DFT results

[r²SCAN] cubic VW2Mo (F-43m, cubic): plasma frequency ωp = 7.1 eV, r.m.s. band velocity at the Fermi level = 0.84 ×10⁶ m/s, density of states at the Fermi level for both spins = 0.42 per eV per atom, electron-phonon coupling strength = 0.20, λtr = 0.21, λtr-weighted median phonon energy = 27 meV
[r²SCAN] Mg2TiRh5B2 (P4/mbm): plasma frequency along the a axis = 2.9 eV, Drude plasma energy ħω_p in the c direction = 4.5 eV
[r²SCAN] tetragonal CaRh2Ge2 (I4/mmm, tetragonal): plasma frequency ωp = 4.3 eV, r.m.s. band velocity at the Fermi level = 0.70 ×10⁶ m/s, density of states at the Fermi level for both spins = 0.27 per eV per atom, electron-phonon coupling strength = 0.21, λtr = 0.22, λtr-weighted median phonon energy = 17 meV
[r²SCAN] Zr5C3N2 (R-3m): plasma frequency ωp = 5.6 eV, r.m.s. band velocity at the Fermi level = 0.88 ×10⁶ m/s, density of states at the Fermi level for both spins = 0.20 per eV per atom, electron-phonon coupling strength = 0.39, λtr = 0.47, λtr-weighted median phonon energy = 35 meV
[r²SCAN] Sc3Sb2Te (Immm): plasma frequency along the a axis = 3.6 eV, b-axis plasma energy = 3.8 eV, Drude plasma energy ħω_p in the c direction = 3.6 eV
[PBEsol + spin-orbit coupling] dhcp Au: plasma frequency along the a axis = 8.4 eV, Drude plasma energy ħω_p in the c direction = 8.2 eV; vs measured: Au (Fm-3m): plasma energy = 8.6 eV (Drude model), plasma energy = 8.9 eV (Drude fit with constant interband permittivity)
[r²SCAN] hexagonal Y3NiPt2Zn3 (P-62m, hexagonal): plasma frequency ωp = 4.0 eV, r.m.s. band velocity at the Fermi level = 0.40 ×10⁶ m/s, density of states at the Fermi level for both spins = 0.73 per eV per atom, electron-phonon coupling strength = 0.60, λtr = 0.61, λtr-weighted median phonon energy = 12 meV
[r²SCAN] Y2CoAl4Ge2 (I4/mmm): plasma frequency ωp = 3.0 eV, r.m.s. band velocity at the Fermi level = 0.57 ×10⁶ m/s, density of states at the Fermi level for both spins = 0.20 per eV per atom, electron-phonon coupling strength = 0.16, λtr = 0.17, λtr-weighted median phonon energy = 20 meV
[r²SCAN] orthorhombic Nb3SiC (Cmcm, orthorhombic): plasma frequency ωp = 3.6 eV, r.m.s. band velocity at the Fermi level = 0.41 ×10⁶ m/s, density of states at the Fermi level for both spins = 0.44 per eV per atom, electron-phonon coupling strength = 0.46, λtr = 0.50, λtr-weighted median phonon energy = 23 meV
[r²SCAN] TiP-type HfP: plasma frequency along the a axis = 3.7 eV, Drude plasma energy ħω_p in the c direction = 2.5 eV
[PBEsol + spin-orbit coupling] orthorhombic HfTi2N (Cmmm, orthorhombic): plasma frequency along the a axis = 2.7 eV, b-axis plasma energy = 3.6 eV, Drude plasma energy ħω_p in the c direction = 4.1 eV
[r²SCAN] Y3GaSi3 (Imm2): plasma frequency ωp = 3.2 eV, r.m.s. band velocity at the Fermi level = 0.49 ×10⁶ m/s, logarithmic average phonon frequency ω_log = 20 meV, coupling-weighted RMS phonon energy = 25 meV, λ⟨(ħω)²⟩ = 160 meV², λ-weighted median phonon energy = 19 meV
[r²SCAN] hexagonal Y3IrPt2Sn3 (P-62m, hexagonal): plasma frequency along the a axis = 3.1 eV, Drude plasma energy ħω_p in the c direction = 4.5 eV
[r²SCAN] orthorhombic ZrNb2C2 (Immm, orthorhombic): plasma frequency ωp = 4.1 eV, r.m.s. band velocity at the Fermi level = 0.56 ×10⁶ m/s, logarithmic average phonon frequency ω_log = 31 meV, coupling-weighted RMS phonon energy = 44 meV, λ⟨(ħω)²⟩ = 560 meV², λ-weighted median phonon energy = 27 meV
[PBEsol + spin-orbit coupling] tetragonal Nb2AuSn (I4/mmm, tetragonal): plasma frequency ωp = 4.4 eV, r.m.s. band velocity at the Fermi level = 0.61 ×10⁶ m/s, logarithmic average phonon frequency ω_log = 15 meV, coupling-weighted RMS phonon energy = 18 meV, λ⟨(ħω)²⟩ = 83 meV², λ-weighted median phonon energy = 15 meV
[r²SCAN] Ti4GeSi7 (I212121): plasma frequency ωp = 4.8 eV, r.m.s. band velocity at the Fermi level = 0.59 ×10⁶ m/s, density of states at the Fermi level for both spins = 0.37 per eV per atom, electron-phonon coupling strength = 0.30, λtr = 0.31, λtr-weighted median phonon energy = 30 meV
[PBEsol + spin-orbit coupling] cubic PtAg7 (Fm-3m, cubic): plasma frequency ωp = 6.0 eV, r.m.s. band velocity at the Fermi level = 1.00 ×10⁶ m/s, density of states at the Fermi level for both spins = 0.22 per eV per atom, electron-phonon coupling strength = 0.09, λtr = 0.09, λtr-weighted median phonon energy = 13 meV
[PBEsol + spin-orbit coupling] rhombohedral Hf2PSe2 (R-3m, rhombohedral): plasma frequency ωp = 3.9 eV, r.m.s. band velocity at the Fermi level = 0.69 ×10⁶ m/s, density of states at the Fermi level for both spins = 0.26 per eV per atom, electron-phonon coupling strength = 0.39, λtr = 0.53, λtr-weighted median phonon energy = 11 meV
[r²SCAN] orthorhombic CaMg2Rh (Pnma, orthorhombic): plasma frequency along the a axis = 3.5 eV, b-axis plasma energy = 4.3 eV, Drude plasma energy ħω_p in the c direction = 3.5 eV
[r²SCAN] monoclinic Co2Al9 (P21/c, monoclinic): plasma frequency ωp = 3.2 eV, r.m.s. band velocity at the Fermi level = 0.48 ×10⁶ m/s, density of states at the Fermi level for both spins = 0.25 per eV per atom, electron-phonon coupling strength = 0.27, λtr = 0.27, λtr-weighted median phonon energy = 28 meV
[PBEsol + spin-orbit coupling] tetragonal Sc5Sb4Te (I4/m, tetragonal): plasma frequency along the a axis = 3.3 eV, Drude plasma energy ħω_p in the c direction = 3.4 eV
[r²SCAN] hexagonal ScPtIn (P-62m, hexagonal): plasma frequency along the a axis = 3.1 eV, Drude plasma energy ħω_p in the c direction = 4.8 eV
[GGA-PBEsol] keithconnite (Pd20Te7): plasma frequency along the a axis = 2.5 eV, Drude plasma energy ħω_p in the c direction = 2.2 eV
[GGA-PBEsol] tetragonal LaCoPO (P4/nmm, tetragonal): ħω_p (majority spin) = 2.7 eV, Fermi-level DOS of majority-spin electrons = 0.18 per eV per atom, majority-spin electron–phonon coupling constant λ = 0.39, transport EPC parameter in the majority spin channel = 0.46, ħω_p (minority spin) = 1.8 eV, minority-spin electron-phonon coupling constant λ = 0.16
[r²SCAN] tetragonal YAg2 (I4/mmm, tetragonal): plasma frequency along the a axis = 4.7 eV, Drude plasma energy ħω_p in the c direction = 4.3 eV
[r²SCAN] orthorhombic Zr2Ga3 (Fdd2, orthorhombic): plasma frequency along the a axis = 3.1 eV, b-axis plasma energy = 2.6 eV, Drude plasma energy ħω_p in the c direction = 4.1 eV
[r²SCAN] hexagonal CaZrNi2As2 (P63/mmc, hexagonal): plasma frequency along the a axis = 3.9 eV, Drude plasma energy ħω_p in the c direction = 2.0 eV
[r²SCAN] hexagonal Hf6CoBi2 (P-62m, hexagonal): plasma frequency ωp = 3.3 eV, r.m.s. band velocity at the Fermi level = 0.40 ×10⁶ m/s, logarithmic average phonon frequency ω_log = 9.2 meV, coupling-weighted RMS phonon energy = 12 meV, λ⟨(ħω)²⟩ = 88 meV², λ-weighted median phonon energy = 8.1 meV
[PBEsol + spin-orbit coupling] tetragonal BaIr2P2 (I4/mmm, tetragonal): plasma frequency ωp = 4.1 eV, r.m.s. band velocity at the Fermi level = 0.48 ×10⁶ m/s, density of states at the Fermi level for both spins = 0.53 per eV per atom, electron-phonon coupling strength = 0.58, λtr = 0.61, λtr-weighted median phonon energy = 12 meV
[r²SCAN] tetragonal Y4ZnS3 (I4/mmm, tetragonal): plasma frequency along the a axis = 2.4 eV, Drude plasma energy ħω_p in the c direction = 2.7 eV
[r²SCAN] hexagonal CaRh3B2 (P6/mmm, hexagonal): plasma frequency ωp = 3.8 eV, r.m.s. band velocity at the Fermi level = 0.65 ×10⁶ m/s, density of states at the Fermi level for both spins = 0.17 per eV per atom, electron-phonon coupling strength = 0.14, λtr = 0.14, λtr-weighted median phonon energy = 23 meV
[PBEsol + spin-orbit coupling] orthorhombic BaSn (Cmcm, orthorhombic): plasma frequency along the a axis = 1.8 eV, b-axis plasma energy = 1.0 eV, Drude plasma energy ħω_p in the c direction = 2.4 eV